Simulation summary

fluorite-type PtSn₂ (No. 225)
functional: r2SCAN
elastic shear modulus: 28.5 GPa
Young's modulus E: 78.5 GPa
Poisson's coefficient ν: 0.38
theoretical density: 10.6 g cm⁻³
bulk modulus: 106 GPa
universal elastic anisotropy (AU): 0.07

Bi7Ti4TaO21 (C2)
functional: r2SCAN
theoretical bandgap energy: 2.90 eV

Ti₅Si₂C₃ MAX phase
functional: r2SCAN
average interband ε₂ between 800 and 2500 nm: 23

Ta3CrB8 (P6/mmm)
functional: r2SCAN
N(EF): 0.22 per eV per atom